Computed values

r2SCAN+rVV10 run on spinel HgAl2S4 finished: heat of formation = -0.99 eV/atom
r2SCAN meta-GGA run on SrPd2Al5 (space group P4mm, tetragonal) finished: heat of formation = -0.58 eV/atom
r2SCAN meta-GGA run on AlTi3N2 (space group P6_3/mmc, hexagonal) finished: heat of formation = -1.51 eV/atom
r2SCAN+rVV10 run on Zn4BeS5 (space group I-4, tetragonal) finished: heat of formation = -1.02 eV/atom